Calculated properties

Crystal	Case	Theory	Remark	Gallium-71 quadrupolar coupling C_Q [MHz]
amorphous InGaZnO4 of low density (5.24 g/cm³)	Ga atom (bonded to 4 O; 3.08 Å from the defect) at interstitial H (charge -1; as H on metal; nearest metals Zn at 1.6 Å, In at 2.0 Å, Ga at 2.9 Å, Ga at 3.1 Å and In at 3.3 Å)	LAK on r2SCAN geometries	such values missed their lab check; a learned potential made the glass; usually not the lowest form at this charge	13.2